HfZrMoZn (P4mm) by r²SCAN (remark: metallic, and in good metals electrons carry most of the heat) -> electronic thermal conductivity κ_e at room temperature estimated using the Wiedemann-Franz law 24 W/(m K), Pugh's ratio B/G 3.07, P-wave velocity V_P 4.33 km s⁻¹, shear-wave speed c_s 2.06 km s⁻¹, average sound speed v_avg 2.32 km s⁻¹, Debye temp. 261 K, lower limit of lattice thermal conductivity 0.67 W/(m K)